Simulation summary

[ωB97X-D3(BJ)] formation of Pt(SiH2Cl)(CH3)2Cl(CO) from Pt(CH3)2(CO) and SiH2Cl2 by gas-phase oxidative addition: q(Pt) (Hirshfeld, reactant 1) = 0.26 e, d(Si–Cl) of the reacting bond in the second reactant = 2.04 Å, Mayer bond order of the reacting Si-Cl bond in the second reactant = 1.18, Hirshfeld (stockholder) charge of silicon in the second reactant = 0.35 e